DFT results

Crystal, Symmetry, Theory, States at the Fermi level [per eV per atom]
Al2Ni3Y, P6/mmm, DFT-r2SCAN, 0.49
ordered HfTa0.5Nb2.5, I4/mmm, DFT-r2SCAN, 1.42
Sc5CSe4, I4/mmm, DFT-r2SCAN, 0.39
Mg3PtRh2, Cmmm, DFT-r2SCAN, 0.38
InPd6Sc, P4/mmm, DFT-r2SCAN, 0.68
AgNdPb, P63mc, DFT-r2SCAN, 0.13
Ni12SbSn3, P4/mmm, DFT-r2SCAN, 0.27
La5Au4In, P4/mmm, DFT-r2SCAN, 0.72
Ni3Al4, Ia-3d, DFT-r2SCAN, 0.32
Au6InMn, P4/mmm, DFT-r2SCAN, 0.35
AlCo2Er2, Immm, DFT-r2SCAN, 0.72
AlNb5Sb2, I4/mcm, DFT-r2SCAN, 0.45
IrRh3Sr2, R-3m, DFT-r2SCAN, 0.78
Ba8Bi3Sb2, Cmmm, r²SCAN+rVV10, 0.22
Au2HfSc, P4/mmm, DFT-r2SCAN, 0.86
InLa2Sn5, Pbam, DFT-r2SCAN, 0.47